crystal  space group  system  functional  result
Co3Pd  P-6m2  -  PW91  net moment 1.38 μB/atom
AlIn₂N₄Sc  No. 12  -  PBEsol  volume 11.2 Å³/atom
Cd2ZnS3  I-4m2  +3% uniaxial strain along [100]  Stillinger-Weber (force field)  energy relative to the unstrained cell 6.759 meV/atom; uniaxial stress, positive in tension 3.115 GPa
GeO₈Sn₃  No. 10  -  HSE06  theoretical smallest direct gap 2.365 eV